Within r2SCAN (VASP, free layers: 2, k points: 12, layers: 4), O* on the Ni(111)-supported Co monolayer is found to have an E_ads(O) at 1/4 ML of -2.83 eV and a ΔΦ at 1/4 ML of 0.48 eV.

O* on strained Cu(111) (ε = +9%) was studied in RPA (VASP, free layers: 2, layers: 4), where its E_ads(O) at 1/4 ML equals -2.48 eV and its ΔE_ads(O, 1/4 → 1/2 ML) equals -0.84 eV.